First-principles data

Calculations on CH3C(CH3)CH3 on the (10-11) surface of ruthenium with rev-vdW-DF2 yield a d_min(C–Ru), adsorbate C to surface Ru of 2.16 angstrom and a length of the longest C-C bond within the adsorbed species of 1.53 angstrom.